Q: What does r2SCAN+rVV10 with HSE06 band edges give for tetragonal CdAs2(100) on top of rhombohedral AlF3(0001)?
A: The ΔE_v (CdAs2 relative to AlF3) is 6.82 eV and the ΔE_c (CdAs2 relative to AlF3) is -3.02 eV.

Task: estimate the r2SCAN+rVV10 with HSE06 band edges result for F-43m LiAlGe(110) on P42/mnm MgF2(110).
Answer: ΔE_v (LiAlGe relative to MgF2) 7.34 eV and ΔE_c (LiAlGe relative to MgF2) -1.97 eV

Q: What does r2SCAN+rVV10 with HSE06 band edges give for monoclinic Y2SiO5(11-1) on top of orthorhombic RuAl2(001), fit 2?
A: The ΔE_v (Y2SiO5 relative to RuAl2) is -4.68 eV and the ΔE_c (Y2SiO5 relative to RuAl2) is 1.29 eV.

Task: estimate the r2SCAN+rVV10 with HSE06 band edges result for hexagonal ZnO(0001)A on top of orthorhombic Ca3AsN(110).
Answer: ΔE_v (ZnO relative to Ca3AsN) -1.91 eV and ΔE_c (ZnO relative to Ca3AsN) -1.02 eV

Task: estimate the r2SCAN+rVV10 with HSE06 band edges result for cubic CaF2(111) on top of cubic ZnS(111)B, fit 3.
Answer: ΔE_v (CaF2 relative to ZnS) -3.66 eV and ΔE_c (CaF2 relative to ZnS) 2.43 eV

Q: What does r2SCAN+rVV10 with HSE06 band edges give for Ia-3 Gd2O3(110) on F-43m ZnS(110) (remark: 4f levels left out)?
A: The ΔE_v (Gd2O3 relative to ZnS) is -1.56 eV and the ΔE_c (Gd2O3 relative to ZnS) is 0.429 eV.

Q: What does r2SCAN+rVV10 with HSE06 band edges give for F-43m BAs(111)A on F-43m BeS(111)B, fit 2?
A: The ΔE_v (BAs relative to BeS) is 2.97 eV and the ΔE_c (BAs relative to BeS) is 0.642 eV.

Q: What does r2SCAN+rVV10 with HSE06 band edges give for trigonal CaMg2Sb2(10-11) on top of hexagonal CdSe(10-10)?
A: The ΔE_v (CaMg2Sb2 relative to CdSe) is 1.09 eV and the ΔE_c (CaMg2Sb2 relative to CdSe) is 0.806 eV.

Task: estimate the r2SCAN+rVV10 with HSE06 band edges result for hexagonal WS2(0001) on top of orthorhombic AlInN2(010) [wurtzite (10-10)].
Answer: ΔE_v (WS2 relative to AlInN2) 0.232 eV and ΔE_c (WS2 relative to AlInN2) -0.779 eV

Task: estimate the r2SCAN+rVV10 with HSE06 band edges result for cubic ZrO2(110) on top of orthorhombic SrV2O6(001), fit 2.
Answer: ΔE_v (ZrO2 relative to SrV2O6) 0.724 eV and ΔE_c (ZrO2 relative to SrV2O6) 1.51 eV

Q: What does r2SCAN+rVV10 with HSE06 band edges give for tetragonal SrHBr(001) on top of rhombohedral Al4C3(0001)?
A: The ΔE_v (SrHBr relative to Al4C3) is -2.42 eV and the ΔE_c (SrHBr relative to Al4C3) is 0.213 eV.

Task: estimate the r2SCAN+rVV10 with HSE06 band edges result for P-3m1 MgI2(0001) on P-3m1 CaZn2P2(0001).
Answer: ΔE_v (MgI2 relative to CaZn2P2) -2.66 eV and ΔE_c (MgI2 relative to CaZn2P2) -0.0154 eV

Q: What does r2SCAN+rVV10 with HSE06 band edges give for hexagonal MoS2(0001) on top of cubic SrN2O6(111)?
A: The ΔE_v (MoS2 relative to SrN2O6) is 4.20 eV and the ΔE_c (MoS2 relative to SrN2O6) is -0.135 eV.

Task: estimate the r2SCAN+rVV10 with HSE06 band edges result for cubic BaSe(100) on top of hexagonal AlN(11-20).
Answer: ΔE_v (BaSe relative to AlN) 1.14 eV and ΔE_c (BaSe relative to AlN) -1.84 eV

Task: estimate the r2SCAN+rVV10 with HSE06 band edges result for tetragonal InPS4(100) on top of trigonal HfS2(0001).
Answer: ΔE_v (InPS4 relative to HfS2) -0.598 eV and ΔE_c (InPS4 relative to HfS2) 1.02 eV

Task: estimate the r2SCAN+rVV10 with HSE06 band edges result for cubic Li3NbO4(110) on top of cubic BeS(110).
Answer: ΔE_v (Li3NbO4 relative to BeS) -1.53 eV and ΔE_c (Li3NbO4 relative to BeS) -0.128 eV

Q: What does r2SCAN+rVV10 with HSE06 band edges give for tetragonal BiOF(001) on top of cubic ZnS(110), fit 2?
A: The ΔE_v (BiOF relative to ZnS) is -2.02 eV and the ΔE_c (BiOF relative to ZnS) is -1.22 eV.

Task: estimate the r2SCAN+rVV10 with HSE06 band edges result for cubic ZnAl2O4(100) on top of cubic MgO(100).
Answer: ΔE_v (ZnAl2O4 relative to MgO) -1.56 eV and ΔE_c (ZnAl2O4 relative to MgO) -2.21 eV

Task: estimate the r2SCAN+rVV10 with HSE06 band edges result for cubic BaF2(110) on top of orthorhombic InS(010), fit 4.
Answer: ΔE_v (BaF2 relative to InS) -3.51 eV and ΔE_c (BaF2 relative to InS) 3.44 eV

Q: What does r2SCAN+rVV10 with HSE06 band edges give for rhombohedral YOF(0001) on top of monoclinic LaNbO4(110)?
A: The ΔE_v (YOF relative to LaNbO4) is -0.757 eV and the ΔE_c (YOF relative to LaNbO4) is 0.641 eV.

Task: estimate the r2SCAN+rVV10 with HSE06 band edges result for cubic Bi2Sn2O7(110) on top of monoclinic Sr2B2O5(001).
Answer: ΔE_v (Bi2Sn2O7 relative to Sr2B2O5) -0.0686 eV and ΔE_c (Bi2Sn2O7 relative to Sr2B2O5) -2.73 eV

Task: estimate the r2SCAN+rVV10 with HSE06 band edges result for I4/mmm XeF2(101) on P21/c ZrO2(111).
Answer: ΔE_v (XeF2 relative to ZrO2) -0.439 eV and ΔE_c (XeF2 relative to ZrO2) -1.76 eV

Task: estimate the r2SCAN+rVV10 with HSE06 band edges result for cubic NbRuSb(110) on top of cubic InP(110).
Answer: ΔE_v (NbRuSb relative to InP) 1.10 eV and ΔE_c (NbRuSb relative to InP) 0.714 eV

Task: estimate the r2SCAN+rVV10 with HSE06 band edges result for cubic SiC2N4(100) on top of rhombohedral RbLuS2(0001).
Answer: ΔE_v (SiC2N4 relative to RbLuS2) -3.34 eV and ΔE_c (SiC2N4 relative to RbLuS2) -1.01 eV